Ta4WC5 in I4/m was studied in PET-OMAD-S (machine-learned potential) (remark: without LO-TO splitting), where its top zone-centre optical mode equals 666 cm⁻¹. Within GGA-PBEsol, the (100) surface of InGaAlAs3 in Imm2 (6.2 Å film) is found to have an average nearest-neighbor distance of 2.494 angstrom, a film thickness (nucleus to nucleus) of 4.729 angstrom and a shortest nearest-neighbor distance of 2.455 angstrom. Mn substituting for Fe in ScBi2FeO6 in R3 (1 in 4) was studied in DFT-LDA (remark: not the ground state), where its net spin magnetisation per cell equals 19 μB and its maximum local spin moment equals 4.082 μB. Within GGA-PBEsol, a neutral Co self-interstitial in Co in Fm-3m (27-atom cell, from the pure elements) is found to have a formation energy E_f of 5.12 eV.